Calculated properties

| Crystal | Space group | System | Theory | Remark | Result |
|---|---|---|---|---|---|
| Fe3Pt | P4/mbm | H_i center | DFT-r2SCAN | - | binding energy of one added H atom -0.18 eV; volume that one added H atom takes up 1.3 Å³; change of the cell's net moment with one H atom added -0.66 μB; net moment lost on adding one H atom 0.66 μB |
| NiZnAs | P4/nmm | H_i center | DFT-r2SCAN | - | binding energy of one added H atom -0.96 eV; volume that one added H atom takes up 4.6 Å³; change of the cell's net moment with one H atom added 0.00 μB |
| Ni2Ga3 | P-3m1 | H_i center | DFT-r2SCAN | in a cell of 15 atoms | binding energy of one added H atom -0.76 eV; volume that one added H atom takes up 3.0 Å³ |
| NaCl-type CaTe | - | H_i center | DFT-r2SCAN | - | binding energy of one added H atom -1.91 eV; volume that one added H atom takes up -0.2 Å³; change of the cell's net moment with one H atom added 1 μB |
| Na6Ba3Zr26N39 | P1 | interstitial H | DFT-r2SCAN | - | binding energy of one added H atom 1.82 eV; volume that one added H atom takes up -0.9 Å³; change of the cell's net moment with one H atom added 0.00 μB |
| Ti16Os16Ir16Ga15Ge | Cm | H_i center | DFT-r2SCAN | - | binding energy of one added H atom -1.06 eV; volume that one added H atom takes up 4.0 Å³; change of the cell's net moment with one H atom added -0.80 μB |
| ZnBeTe2 | I-42d | H_i center | r²SCAN+rVV10 | - | binding energy of one added H atom -2.08 eV; volume that one added H atom takes up 4.6 Å³ |
| W3TcSi8 | Cmcm | H_i center | DFT-r2SCAN | - | binding energy of one added H atom -1.93 eV; volume that one added H atom takes up 3.7 Å³; change of the cell's net moment with one H atom added 0.00 μB |
| Ta3Re | Fm-3m | H_i center | DFT-r2SCAN | - | binding energy of one added H atom 0.01 eV; volume that one added H atom takes up 3.2 Å³; change of the cell's net moment with one H atom added 0.00 μB |
| ZnAl2O4 spinel | Fd-3m | interstitial H | DFT-r2SCAN | in a cell of 28 atoms | binding energy of one added H atom -3.01 eV; volume that one added H atom takes up 3.1 Å³ |
| W2Be3Si | P4332 | H_i center | DFT-r2SCAN | - | binding energy of one added H atom -1.40 eV; volume that one added H atom takes up 3.0 Å³; change of the cell's net moment with one H atom added 0.00 μB |
| LiB32P32 | P-43m | H_i center | r²SCAN+rVV10 | - | binding energy of one added H atom -1.61 eV; volume that one added H atom takes up 7.5 Å³; change of the cell's net moment with one H atom added 0.00 μB |
| LiGaSiO4 | Imma | H_i center | DFT-r2SCAN | - | binding energy of one added H atom -2.96 eV; volume that one added H atom takes up 3.0 Å³; change of the cell's net moment with one H atom added 1 μB |
| Y3NiPd | P2/m | interstitial H | DFT-r2SCAN | - | binding energy of one added H atom 1.02 eV; volume that one added H atom takes up 1.2 Å³; change of the cell's net moment with one H atom added -0.36 μB |
| Ru3Ir2ZnSi4 | C2/m | H_i center | DFT-r2SCAN | - | binding energy of one added H atom -1.74 eV; volume that one added H atom takes up 4.5 Å³ |
| Ni3Ga2Si | P-3m1 | H_i center | DFT-r2SCAN | - | binding energy of one added H atom -1.20 eV; volume that one added H atom takes up 6.3 Å³; change of the cell's net moment with one H atom added 0.00 μB |
| ScMg5 | P3m1 | interstitial H | DFT-r2SCAN | in a cell of 24 atoms | binding energy of one added H atom 1.08 eV; volume that one added H atom takes up 1.5 Å³ |
| TaReSi4 | P6422 | H_i center | DFT-r2SCAN | - | binding energy of one added H atom -2.18 eV; volume that one added H atom takes up 4.9 Å³; change of the cell's net moment with one H atom added 0.00 μB |
| Sc4Zr2Ti3Al19 | Pmmm | H_i center | DFT-r2SCAN | - | binding energy of one added H atom 0.11 eV; volume that one added H atom takes up 1.0 Å³; change of the cell's net moment with one H atom added -1.45 μB |
| NbW | Pm-3m | H_i center | DFT-r2SCAN | in a cell of 8 atoms | binding energy of one added H atom 0.16 eV; volume that one added H atom takes up 2.8 Å³ |
| NdSmAl2O6 | R32 | H_i center | DFT-r2SCAN | 4f moments left out | binding energy of one added H atom -3.69 eV; volume that one added H atom takes up 4.9 Å³; change of the cell's net moment with one H atom added 0.00 μB |
| Zr5PdGe2 | Cmcm | H_i center | DFT-r2SCAN | - | binding energy of one added H atom 0.66 eV; volume that one added H atom takes up -0.6 Å³; change of the cell's net moment with one H atom added 0.00 μB |
| W4SiB4 | Immm | H_i center | DFT-r2SCAN | in a cell of 36 atoms | binding energy of one added H atom -1.21 eV; volume that one added H atom takes up 3.8 Å³ |
| Be3N2 | P63/mmc | H_i center | DFT-r2SCAN | - | binding energy of one added H atom -3.58 eV; volume that one added H atom takes up 2.5 Å³; change of the cell's net moment with one H atom added 1 μB |